Relaxed structures from a DFT study of these cases:
- an O vacancy with added F near the interface of Al2O3 on GaN(0001)
- an O vacancy near the interface of Al2O3 on GaN(0001)

They can include metastable forms and reference structures, such as a clean host or a free molecule. Learned potentials proposed many of the starting structures, and made any amorphous part.

A periodic cell (Al52FGa75H4N75O78, charge +1), relaxed in r2SCAN:
285
Lattice="11.4785 0 0 -0.4415 11.47 0 -0.3313 -0.3754 23.6772" pbc="T T T"
N 7.862 5.495 0.042
N 0.769 10.064 0.03
N 2.515 3.963 0.139
N 6.526 0.182 0.243
N 0.324 1.67 0.212
N 8.74 2.46 0.155
N 10.959 4.769 0.169
N 4.767 6.278 0.213
N 6.949 8.559 0.15
N 3.897 9.374 0.177
N 1.687 7.046 0.268
N 10.034 7.822 0.296
N 9.13 10.875 0.275
Ga 5.154 1.494 0.685
Ga 2.139 2.175 0.744
Ga 7.351 3.743 0.693
Ga 2.528 10.617 0.74
Ga 10.476 2.994 0.805
Ga 4.299 4.484 0.769
Ga 1.234 5.231 0.832
Ga 9.573 5.995 0.819
Ga 6.56 6.756 0.783
Ga 3.483 7.576 0.825
Ga 0.336 8.333 0.832
Ga 5.659 9.831 0.827
Ga 10.943 11.317 0.789
Ga 8.291 0.727 0.864
Ga 8.67 9.074 0.888
N 5.179 1.443 2.675
N 2.104 2.188 2.707
N 7.389 3.728 2.691
N 4.302 4.488 2.735
N 6.533 6.785 2.748
N 2.533 10.616 2.708
N 10.945 11.362 2.739
N 8.283 0.685 2.79
N 10.5 2.963 2.751
N 1.227 5.257 2.771
N 9.609 6.007 2.767
N 3.434 7.562 2.766
N 0.35 8.318 2.77
N 8.718 9.083 2.813
N 5.642 9.852 2.768
Ga 5.634 3.216 3.344
Ga 6.501 0.181 3.369
Ga 3.429 0.925 3.351
Ga 0.345 1.68 3.372
Ga 8.719 2.48 3.378
Ga 2.546 3.968 3.375
Ga 10.94 4.744 3.4
Ga 7.837 5.497 3.373
Ga 4.762 6.273 3.363
Ga 1.673 7.04 3.401
Ga 10.056 7.797 3.392
Ga 6.952 8.566 3.41
Ga 3.865 9.352 3.374
Ga 0.788 10.1 3.397
Ga 9.173 10.874 3.4
N 6.514 0.173 5.322
N 3.424 0.925 5.316
N 0.342 1.68 5.332
N 8.732 2.463 5.337
N 5.64 3.219 5.31
N 2.538 3.975 5.337
N 7.846 5.51 5.327
N 4.756 6.285 5.326
N 10.064 7.798 5.345
N 3.866 9.345 5.331
N 0.783 10.091 5.347
N 10.939 4.741 5.356
N 1.664 7.033 5.353
N 6.964 8.58 5.357
N 9.181 10.87 5.351
Ga 5.188 1.44 5.946
Ga 4.312 4.495 5.932
Ga 8.285 0.671 5.955
Ga 2.102 2.192 5.97
Ga 10.501 2.955 5.976
Ga 7.404 3.733 5.957
Ga 1.222 5.254 5.991
Ga 9.609 6.019 5.969
Ga 6.528 6.788 5.955
Ga 3.428 7.557 5.961
Ga 0.345 8.306 5.992
Ga 8.746 9.078 5.972
Ga 5.632 9.86 5.958
Ga 2.543 10.614 5.969
Ga 10.948 11.368 5.985
N -0.071 -0.117 7.944
N 8.291 0.657 7.913
N 5.183 1.445 7.902
N 2.096 2.192 7.942
N 10.507 2.944 7.942
N 7.411 3.737 7.916
N 4.31 4.507 7.886
N 9.607 6.018 7.922
N 6.541 6.805 7.907
N 3.42 7.561 7.922
N 8.771 9.072 7.926
N 5.633 9.87 7.912
N 2.538 10.611 7.923
N 1.212 5.251 7.968
N 0.354 8.291 7.952
Ga 6.516 0.187 8.546
Ga 3.428 0.915 8.544
Ga 8.727 2.439 8.531
Ga 5.632 3.233 8.496
Ga 2.563 3.979 8.535
Ga 4.771 6.298 8.494
Ga 6.984 8.607 8.51
Ga 3.868 9.349 8.54
Ga 0.336 1.656 8.59
Ga 10.899 4.744 8.572
Ga 7.851 5.527 8.56
Ga 1.674 7.034 8.604
Ga 10.075 7.777 8.597
Ga 0.796 10.061 8.601
Ga 9.192 10.862 8.555
N 5.625 3.256 10.444
N 4.791 6.32 10.427
N 7 8.663 10.446
N 6.491 0.236 10.512
N 3.416 0.913 10.511
N 8.715 2.437 10.481
N 2.591 3.97 10.516
N 10.856 4.736 10.542
N 7.83 5.533 10.535
N 3.867 9.364 10.493
N 9.214 10.872 10.498
N 0.325 1.625 10.595
N 1.7 6.986 10.611
N 10.091 7.747 10.559
N 0.821 9.998 10.568
Ga 7.394 3.726 11.027
Ga 5.155 1.51 11.095
Ga 2.106 2.187 11.079
Ga 10.453 2.927 11.096
Ga 4.363 4.566 11.054
Ga 1.189 5.171 11.063
Ga 6.531 6.871 11.067
Ga 3.49 7.577 11.101
Ga 8.788 9.098 11.088
Ga 5.646 9.904 11.061
Ga 8.294 0.646 11.171
Ga 2.549 10.602 11.177
Ga -0.516 11.247 11.23
Ga 9.549 6.025 11.304
Ga 0.358 8.221 11.306
H 8.349 0.55 12.702
O 6.647 7.39 12.828
O 4.794 2.019 12.932
O 7.302 3.43 12.889
O 0.923 4.814 12.878
O 4.766 4.807 12.924
O 3.91 7.554 12.904
O 9.106 8.977 12.915
O 5.399 9.985 12.904
O 1.93 2.247 12.979
O 10.366 2.937 13.041
O -0.256 10.671 13.016
O 2.599 10.909 13.072
O 9.095 6.17 13.186
O 0.323 7.819 13.213
Al 0.573 3.2 13.726
Al 5.644 3.454 13.704
Al 8.179 7.709 13.692
Al 8.744 3.013 13.846
Al 5.385 8.348 13.821
Al 4.085 6.128 13.917
Al 0.905 6.266 13.934
Al 4.176 10.729 13.939
Al 3.348 2.029 14.027
Al 10.547 9.234 14.109
Al 1.438 -0.191 14.188
O 2.518 5.832 14.637
O 8.412 1.465 14.694
O 0.15 1.119 14.761
O 6.979 8.661 14.861
O 3.97 3.379 15.009
O -0.237 5.54 15.046
Al 9.459 5.851 14.974
O 5.213 6.848 15.006
O 4.246 9.339 14.994
O 5.255 0.547 15.063
O 9.645 7.768 15.141
Al 9.931 0.62 15.182
O 2.765 0.741 15.153
O 9.021 4.092 15.17
O 9.315 10.364 15.157
O 6.445 3.209 15.308
O 0.536 9.925 15.3
O 1.264 3.286 15.404
Al 6.845 1.229 15.596
O 7.677 6.043 15.772
Al 2.56 4.519 15.889
Al 7.877 9.746 15.974
Al 6.524 7.354 16.167
Al 7.61 4.321 16.372
Al 4.006 0.619 16.463
Al 0.481 1.855 16.464
O 7.058 11.189 16.536
O 10.186 1.368 16.726
Al -0.082 4.961 16.737
Al 3.944 8.996 16.661
Al 5.011 3.341 16.764
F 2.467 8.191 16.815
O 1.518 5.413 17.13
O 9.942 5.978 17.079
Al 9.586 7.744 17.057
O 7.926 8.381 17.12
Al 0.537 10.097 17.063
O 6.234 1.756 17.203
O 3.73 4.574 17.201
O 5.276 8.016 17.335
O 3.802 2.067 17.414
O 3.827 10.637 17.414
O 1.181 0.469 17.462
O -0.096 3.333 17.532
O 6.21 4.488 17.505
O 10.623 9.096 17.547
O 8.712 3.889 17.779
Al 9.685 2.452 18.017
Al 7.092 0.552 18.101
Al 2.711 5.327 18.538
O 1.527 9.836 18.584
O 8.513 1.258 18.781
Al 9.103 5.406 18.755
O 9.673 7.288 19.115
Al 4.994 7.631 19.055
Al 3.509 2.411 19.165
O 2.137 3.601 19.226
O 4.484 5.968 19.248
O 5.781 10.92 19.192
Al 1.453 -0.075 19.311
Al 5.881 4.725 19.257
Al 10.126 9.228 19.323
Al 3.949 10.639 19.315
O 10.765 4.967 19.422
O 1.617 6.63 19.375
O 3.698 8.796 19.378
O 8.562 10.175 19.404
O 3.186 0.642 19.531
O 10.711 2.071 19.504
Al 0.327 3.473 19.462
O -0.693 10.941 19.5
Al 1.906 8.39 19.631
Al 9.81 0.476 19.731
O 4.987 3.218 19.705
O 7.574 5.242 19.748
Al -0.171 6.658 19.882
O 6.418 8.14 19.907
Al 6.957 9.772 19.856
O 0.098 8.476 20.166
O 1.544 -0.274 21.216
O 0.541 3.614 21.331
O 3.897 10.645 21.26
O 6.738 2.08 21.422
O 9.283 0.638 21.453
O 3.403 2.29 21.476
O 5.791 4.83 21.497
O 2.986 5.138 21.521
O 2.036 8.634 21.463
Al 5.273 2.974 21.608
O 8.979 3.848 21.598
O 10.742 6.278 21.587
O 7.115 9.806 21.635
Al 3.116 0.468 21.726
Al 7.604 5.148 21.66
O 7.976 6.945 21.734
O 4.797 7.64 21.729
O 9.92 9.239 21.685
Al 0.468 9.56 21.767
Al 2.237 3.664 21.933
Al 6.586 8.083 21.876
Al 8.351 2.14 21.952
Al 10.614 4.496 21.983
Al 4.416 5.9 22.018
Al 3.644 9.01 21.994
Al 9.59 7.508 22.149
Al 8.678 10.468 22.133
H 6.245 -0.217 22.9
H -0.021 1.282 22.868
H 1.382 6.667 22.924
N 3.083 0.517 23.669
N 5.247 2.883 23.661

A periodic cell (Al52FGa75H4N75O78, charge +1), relaxed in HSE06:
285
Lattice="11.4785 0 0 -0.4415 11.47 0 -0.3313 -0.3754 23.6772" pbc="T T T"
N 0.793 10.078 0.031
N 8.758 2.458 0.143
N 2.542 3.991 0.059
N 7.886 5.499 0.052
N 6.548 0.178 0.242
N 0.345 1.683 0.204
N 10.972 4.778 0.153
N 4.756 6.269 0.166
N 6.969 8.554 0.157
N 3.914 9.377 0.174
N 1.697 7.059 0.251
N 10.059 7.826 0.29
N 9.164 10.882 0.278
Ga 5.176 1.486 0.693
Ga 2.158 2.195 0.722
Ga 7.377 3.744 0.698
Ga 2.546 10.623 0.747
Ga 10.49 3.002 0.801
Ga 4.317 4.478 0.757
Ga 1.247 5.24 0.808
Ga 9.593 6.004 0.826
Ga 6.568 6.751 0.778
Ga 3.492 7.582 0.816
Ga 0.352 8.35 0.84
Ga 5.677 9.832 0.831
Ga 10.97 11.331 0.803
Ga 8.313 0.725 0.865
Ga 8.695 9.079 0.887
N 5.191 1.447 2.669
N 2.118 2.205 2.679
N 10.51 2.973 2.74
N 7.401 3.732 2.684
N 4.311 4.492 2.711
N 1.24 5.262 2.744
N 6.537 6.787 2.732
N 3.444 7.567 2.75
N 2.545 10.624 2.704
N 10.959 11.373 2.741
N 8.295 0.691 2.785
N 9.621 6.015 2.765
N 0.361 8.329 2.769
N 8.729 9.089 2.806
N 5.653 9.857 2.763
Ga 3.437 0.937 3.348
Ga 5.644 3.22 3.342
Ga 6.514 0.185 3.374
Ga 0.359 1.694 3.37
Ga 8.731 2.484 3.382
Ga 2.556 3.978 3.372
Ga 10.953 4.751 3.398
Ga 7.846 5.502 3.372
Ga 4.768 6.277 3.361
Ga 1.682 7.045 3.397
Ga 10.065 7.805 3.398
Ga 6.961 8.569 3.408
Ga 3.874 9.359 3.375
Ga 0.801 10.111 3.405
Ga 9.185 10.881 3.405
N 6.517 0.182 5.318
N 3.425 0.936 5.302
N 0.349 1.692 5.321
N 8.739 2.471 5.332
N 5.643 3.226 5.297
N 2.541 3.984 5.324
N 10.946 4.749 5.346
N 7.849 5.517 5.319
N 4.759 6.29 5.312
N 1.668 7.041 5.341
N 10.065 7.806 5.342
N 6.966 8.586 5.348
N 3.868 9.355 5.322
N 0.787 10.104 5.344
N 9.184 10.879 5.348
Ga 4.315 4.502 5.931
Ga 11.392 -0.086 5.989
Ga 8.287 0.68 5.963
Ga 5.187 1.449 5.95
Ga 2.105 2.201 5.976
Ga 10.508 2.963 5.981
Ga 7.405 3.739 5.958
Ga 1.226 5.261 5.992
Ga 9.612 6.024 5.97
Ga 6.529 6.795 5.956
Ga 3.433 7.566 5.956
Ga 0.347 8.318 5.986
Ga 8.745 9.088 5.975
Ga 5.635 9.869 5.96
Ga 2.548 10.628 5.972
N -0.077 -0.097 7.941
N 8.285 0.669 7.913
N 5.171 1.454 7.895
N 2.092 2.202 7.935
N 10.511 2.953 7.94
N 7.405 3.742 7.906
N 4.307 4.513 7.873
N 9.604 6.021 7.919
N 6.534 6.813 7.9
N 3.423 7.573 7.906
N 0.345 8.309 7.936
N 8.761 9.084 7.922
N 5.629 9.882 7.906
N 2.535 10.629 7.918
N 1.212 5.262 7.961
Ga 8.728 2.453 8.535
Ga 5.625 3.237 8.507
Ga 2.564 3.982 8.54
Ga 4.762 6.298 8.495
Ga 6.972 8.617 8.513
Ga 3.862 9.363 8.538
Ga 6.503 0.203 8.553
Ga 3.42 0.933 8.575
Ga 0.341 1.669 8.617
Ga 10.9 4.749 8.578
Ga 7.84 5.53 8.557
Ga 1.672 7.057 8.579
Ga 10.066 7.787 8.585
Ga 0.791 10.081 8.594
Ga 9.188 10.875 8.559
N 5.611 3.263 10.436
N 4.771 6.317 10.423
N 6.979 8.668 10.447
N 6.47 0.252 10.504
N 3.39 0.933 10.53
N 8.72 2.458 10.473
N 2.585 3.984 10.501
N 7.81 5.539 10.522
N 10.071 7.754 10.544
N 3.849 9.376 10.482
N 9.207 10.879 10.499
N 0.328 1.635 10.614
N 10.866 4.745 10.553
N 1.69 7.033 10.567
N 0.805 10.018 10.551
Ga 7.373 3.726 11.04
Ga 1.21 5.221 11.007
Ga 8.273 0.666 11.147
Ga 10.455 2.93 11.127
Ga 4.355 4.558 11.084
Ga 6.504 6.872 11.058
Ga 3.481 7.588 11.086
Ga 8.767 9.108 11.077
Ga 5.624 9.925 11.06
Ga 5.132 1.53 11.17
Ga 2.106 2.219 11.173
Ga 2.532 10.62 11.182
Ga -0.522 11.259 11.247
Ga 9.53 6.023 11.274
Ga 0.338 8.249 11.259
H 8.332 0.581 12.679
O 1.073 5.039 12.843
O 6.57 7.374 12.83
O 4.765 1.955 12.947
O 7.269 3.411 12.87
O 3.87 7.514 12.895
O 9.058 8.949 12.908
O 5.321 9.986 12.886
O 1.823 2.475 13.009
O 4.696 4.764 12.957
O -0.249 10.631 13.02
O 10.35 3.029 13.062
O 2.541 10.858 13.079
O 9.036 6.144 13.156
O 0.243 7.872 13.191
Al 8.125 7.669 13.644
Al 5.573 3.317 13.754
Al 0.48 3.575 13.759
Al 5.298 8.37 13.799
Al 8.675 2.945 13.863
Al 4.019 6.095 13.931
Al 4.137 10.857 13.926
Al 0.82 6.379 13.95
Al 10.545 9.194 14.047
Al 1.075 11.189 14.211
Al 2.826 2.412 14.484
O 8.518 1.338 14.65
O 2.419 6.199 14.786
O 6.966 8.622 14.846
O 0.253 0.878 14.878
O -0.292 5.246 14.856
Al 9.351 5.757 14.941
O 5.428 0.461 15.028
O 4.206 9.387 14.97
O 4.112 3.52 15.071
O 5.092 6.869 15.07
O 9.694 7.658 15.116
Al 10.015 0.538 15.19
O 2.934 0.794 15.233
O 6.63 2.991 15.231
O 8.974 4.024 15.183
O 9.401 10.273 15.159
O 1.322 3.136 15.328
O 0.673 9.813 15.311
Al 6.934 1.175 15.564
O 7.536 5.937 15.679
Al 7.956 9.651 15.941
Al 6.532 7.326 16.123
Al 7.475 4.212 16.293
Al 0.535 1.839 16.43
Al 4.388 0.835 16.515
Al 2.402 6.319 16.534
O 7.207 11.104 16.533
O 10.223 1.449 16.676
Al -0.169 4.975 16.651
Al 4.148 9.155 16.655
Al 4.365 3.85 16.794
F 2.819 7.997 16.889
O 9.75 5.855 16.956
O 0.797 6.323 17.042
Al 9.669 7.674 17.015
Al 0.513 10.146 17.022
O 7.984 8.271 17.061
O 6.078 1.433 17.196
O 3.729 2.312 17.45
O 5.943 4.466 17.4
O 5.377 8.071 17.365
O 3.912 10.717 17.44
O 1.159 0.469 17.508
O 0.023 3.415 17.502
O 3.274 5.13 17.47
O 10.605 9.131 17.494
O 8.558 3.81 17.767
Al 9.623 2.43 17.977
Al 7.134 0.399 18.059
O 1.556 9.781 18.508
O 8.518 1.192 18.734
Al 9.08 5.363 18.66
O 9.733 7.257 18.989
Al 5.088 7.682 19.079
Al 3.535 2.37 19.235
Al 5.962 4.677 19.205
Al 10.172 9.231 19.248
O 5.84 10.847 19.232
Al 1.502 -0.114 19.266
Al 4.013 10.637 19.321
O 10.677 2.098 19.44
Al 0.307 3.48 19.402
O 2.158 3.568 19.378
O 10.731 4.955 19.373
Al 2.952 5.286 19.382
O 4.682 6.006 19.425
O 3.732 8.789 19.392
O 8.616 10.153 19.415
O 3.24 0.608 19.495
O 1.704 6.596 19.504
O -0.652 10.935 19.507
Al 1.922 8.401 19.647
Al 9.841 0.471 19.703
O 4.963 3.29 19.749
O 7.588 5.231 19.706
Al -0.173 6.638 19.801
Al 7.032 9.763 19.911
O 6.49 8.144 19.959
O 0.116 8.451 20.111
O 1.592 -0.292 21.184
O 0.534 3.645 21.302
O 3.1 5.082 21.283
O 3.93 10.64 21.266
O 9.322 0.641 21.432
O 6.766 2.069 21.393
O 3.43 2.256 21.447
O 10.755 6.279 21.534
O 2.045 8.643 21.464
Al 5.329 2.973 21.648
O 8.986 3.849 21.591
O 5.854 4.801 21.566
Al 3.143 0.439 21.742
Al 7.641 5.147 21.678
O 8.017 6.936 21.73
O 4.826 7.649 21.738
O 9.992 9.237 21.705
O 7.189 9.8 21.674
Al 0.474 9.57 21.766
Al 8.373 2.133 21.945
Al 2.243 3.625 21.854
Al 6.63 8.084 21.903
Al 10.614 4.51 21.969
Al 4.499 5.9 21.987
Al 3.66 9.011 21.997
Al 9.631 7.506 22.146
Al 8.75 10.475 22.139
H 6.268 -0.223 22.901
H -0.016 1.288 22.863
H 1.36 6.716 22.91
N 3.103 0.523 23.667
N 5.27 2.873 23.659

A periodic cell (Al52FGa75H4N75O78, charge +1), relaxed in HSE06:
285
Lattice="11.4785 0 0 -0.4415 11.47 0 -0.3313 -0.3754 23.6772" pbc="T T T"
N 7.861 5.496 0.048
N 0.769 10.064 0.033
N 2.513 3.962 0.142
N 6.525 0.181 0.249
N 0.324 1.67 0.22
N 8.74 2.461 0.161
N 10.959 4.77 0.171
N 4.766 6.279 0.221
N 6.948 8.56 0.155
N 3.895 9.373 0.176
N 1.686 7.046 0.275
N 10.033 7.823 0.296
N 9.131 10.876 0.273
Ga 5.152 1.493 0.687
Ga 2.138 2.174 0.748
Ga 7.349 3.744 0.694
Ga 2.528 10.617 0.74
Ga 10.476 2.995 0.809
Ga 4.296 4.485 0.77
Ga 1.233 5.231 0.835
Ga 9.573 5.996 0.819
Ga 6.56 6.757 0.785
Ga 3.481 7.577 0.828
Ga 0.335 8.334 0.834
Ga 5.657 9.831 0.829
Ga 10.942 11.317 0.791
Ga 8.291 0.726 0.866
Ga 8.671 9.075 0.885
N 5.178 1.443 2.677
N 2.104 2.188 2.71
N 7.388 3.728 2.693
N 4.301 4.489 2.737
N 2.533 10.616 2.709
N 10.944 11.362 2.741
N 8.283 0.685 2.792
N 10.499 2.964 2.754
N 1.226 5.256 2.774
N 9.609 6.008 2.768
N 6.533 6.786 2.75
N 3.433 7.563 2.769
N 0.349 8.319 2.772
N 8.717 9.084 2.812
N 5.641 9.852 2.769
Ga 5.633 3.216 3.344
Ga 6.501 0.18 3.369
Ga 3.429 0.925 3.352
Ga 0.345 1.68 3.373
Ga 8.718 2.48 3.378
Ga 2.546 3.969 3.377
Ga 10.939 4.745 3.401
Ga 7.837 5.497 3.373
Ga 4.761 6.274 3.364
Ga 1.672 7.04 3.402
Ga 10.054 7.797 3.392
Ga 6.952 8.566 3.41
Ga 3.863 9.353 3.376
Ga 0.788 10.101 3.398
Ga 9.173 10.873 3.4
N 6.514 0.173 5.323
N 3.424 0.925 5.317
N 0.342 1.68 5.333
N 8.732 2.463 5.338
N 5.639 3.22 5.31
N 2.538 3.975 5.339
N 7.846 5.51 5.328
N 4.756 6.285 5.327
N 10.063 7.799 5.345
N 3.865 9.345 5.332
N 0.783 10.091 5.347
N 10.939 4.742 5.357
N 1.664 7.033 5.354
N 6.964 8.581 5.357
N 9.181 10.87 5.352
Ga 5.188 1.441 5.946
Ga 4.312 4.496 5.932
Ga 8.285 0.671 5.955
Ga 2.101 2.192 5.97
Ga 10.502 2.955 5.975
Ga 7.403 3.734 5.956
Ga 1.221 5.254 5.991
Ga 9.609 6.019 5.969
Ga 6.528 6.788 5.954
Ga 3.428 7.557 5.961
Ga 0.345 8.307 5.99
Ga 8.746 9.078 5.971
Ga 5.632 9.861 5.957
Ga 2.543 10.614 5.969
Ga 10.948 11.369 5.985
N -0.071 -0.115 7.944
N 8.291 0.658 7.914
N 5.183 1.445 7.902
N 2.096 2.193 7.942
N 10.508 2.945 7.942
N 7.41 3.738 7.915
N 4.309 4.507 7.887
N 9.608 6.018 7.922
N 6.541 6.805 7.906
N 3.421 7.561 7.921
N 8.77 9.073 7.925
N 5.633 9.87 7.911
N 2.538 10.612 7.923
N 1.212 5.251 7.968
N 0.354 8.292 7.951
Ga 6.516 0.187 8.543
Ga 3.427 0.915 8.543
Ga 8.727 2.441 8.527
Ga 5.632 3.233 8.495
Ga 2.563 3.98 8.535
Ga 4.771 6.297 8.494
Ga 6.984 8.608 8.508
Ga 3.868 9.349 8.538
Ga 0.336 1.657 8.589
Ga 10.9 4.744 8.571
Ga 7.851 5.528 8.558
Ga 1.674 7.035 8.601
Ga 10.075 7.778 8.594
Ga 0.796 10.061 8.6
Ga 9.192 10.863 8.553
N 5.626 3.256 10.443
N 4.793 6.319 10.427
N 7.001 8.665 10.443
N 6.489 0.236 10.51
N 3.415 0.915 10.509
N 8.717 2.442 10.476
N 2.592 3.971 10.516
N 10.856 4.737 10.543
N 7.829 5.533 10.534
N 3.866 9.363 10.49
N 9.216 10.872 10.497
N 0.327 1.627 10.596
N 1.702 6.986 10.608
N 10.092 7.747 10.556
N 0.822 9.997 10.567
Ga 7.393 3.726 11.027
Ga 5.154 1.511 11.091
Ga 2.107 2.188 11.082
Ga 10.454 2.928 11.097
Ga 4.365 4.566 11.056
Ga 1.189 5.173 11.06
Ga 6.533 6.874 11.064
Ga 3.493 7.576 11.098
Ga 8.789 9.099 11.085
Ga 5.644 9.904 11.058
Ga 8.294 0.651 11.159
Ga 2.55 10.604 11.175
Ga -0.513 11.246 11.229
Ga 9.547 6.028 11.301
Ga 0.359 8.219 11.304
H 8.352 0.57 12.696
O 6.653 7.397 12.823
O 4.792 2.021 12.928
O 7.301 3.426 12.887
O 0.924 4.818 12.876
O 4.766 4.801 12.929
O 3.914 7.546 12.901
O 9.113 8.976 12.911
O 5.39 9.979 12.899
O 1.935 2.252 12.983
O 10.37 2.939 13.045
O -0.247 10.672 13.016
O 2.6 10.913 13.07
O 9.094 6.176 13.187
O 0.328 7.814 13.21
Al 0.579 3.209 13.725
Al 5.644 3.446 13.705
Al 8.184 7.713 13.688
Al 8.743 3.014 13.846
Al 5.387 8.347 13.816
Al 4.09 6.127 13.918
Al 0.903 6.264 13.935
Al 4.172 10.723 13.939
Al 3.352 2.019 14.03
Al 10.55 9.238 14.107
Al 1.442 -0.194 14.196
O 2.52 5.827 14.633
O 8.418 1.464 14.689
O 0.159 1.111 14.767
O 6.986 8.661 14.855
O 5.265 0.542 15.046
O 3.973 3.369 15.015
O -0.24 5.537 15.045
Al 9.454 5.856 14.979
O 5.219 6.854 15
O 4.253 9.339 14.994
O 9.642 7.77 15.143
O 9.322 10.369 15.149
Al 9.937 0.622 15.18
O 2.783 0.73 15.159
O 9.009 4.1 15.165
O 6.448 3.198 15.309
O 0.533 9.923 15.302
O 1.258 3.287 15.405
Al 6.85 1.223 15.586
O 7.673 6.044 15.791
Al 2.556 4.517 15.888
Al 7.891 9.743 15.962
Al 6.528 7.365 16.162
Al 7.607 4.32 16.373
Al 4.043 0.628 16.466
Al 0.481 1.852 16.465
O 7.071 11.186 16.522
O 10.188 1.38 16.716
Al -0.083 4.955 16.735
Al 3.953 9.002 16.662
Al 4.999 3.336 16.762
F 2.481 8.197 16.809
O 1.516 5.408 17.128
O 9.944 5.977 17.076
Al 9.584 7.743 17.061
O 7.928 8.388 17.114
Al 0.527 10.103 17.064
O 6.207 1.717 17.188
O 3.726 4.576 17.196
O 5.281 8.017 17.336
O 3.795 2.069 17.421
O 3.837 10.64 17.415
O 1.168 0.464 17.466
O -0.092 3.332 17.535
O 6.207 4.456 17.511
O 10.614 9.101 17.547
O 8.715 3.888 17.775
Al 9.687 2.452 18.014
Al 7.095 0.534 18.086
Al 2.707 5.324 18.535
O 1.521 9.832 18.578
O 8.514 1.248 18.763
Al 9.103 5.402 18.753
O 9.676 7.287 19.106
Al 4.993 7.632 19.054
Al 3.506 2.412 19.172
O 2.134 3.603 19.229
O 4.487 5.968 19.239
O 5.786 10.914 19.19
Al 1.453 -0.083 19.31
Al 5.878 4.72 19.259
Al 10.129 9.233 19.322
Al 3.95 10.638 19.314
O 10.762 4.968 19.421
O 1.612 6.631 19.371
O 3.695 8.796 19.376
O 8.564 10.174 19.422
O 3.183 0.639 19.53
O 10.7 2.078 19.504
Al 0.323 3.475 19.462
O -0.696 10.946 19.505
Al 1.902 8.39 19.629
Al 9.805 0.48 19.732
O 4.98 3.22 19.717
O 7.573 5.239 19.747
Al -0.175 6.658 19.878
O 6.409 8.145 19.915
Al 6.957 9.772 19.865
O 0.095 8.475 20.166
O 1.545 -0.281 21.213
O 0.541 3.62 21.331
O 3.893 10.643 21.258
O 6.738 2.099 21.432
O 9.273 0.64 21.452
O 3.397 2.284 21.477
O 5.793 4.835 21.501
O 2.998 5.128 21.53
O 2.032 8.633 21.459
Al 5.27 2.983 21.615
O 8.978 3.852 21.607
O 10.736 6.279 21.583
O 7.115 9.802 21.641
Al 3.113 0.463 21.725
Al 7.603 5.147 21.662
O 7.973 6.945 21.736
O 4.795 7.639 21.734
O 9.924 9.238 21.69
Al 0.467 9.559 21.767
Al 2.238 3.661 21.935
Al 6.583 8.082 21.881
Al 8.349 2.146 21.961
Al 10.613 4.499 21.984
Al 4.42 5.899 22.027
Al 3.639 9.008 21.991
Al 9.587 7.508 22.149
Al 8.679 10.467 22.129
H 6.245 -0.221 22.908
H -0.021 1.285 22.878
H 1.38 6.667 22.933
N 3.082 0.517 23.671
N 5.244 2.884 23.668
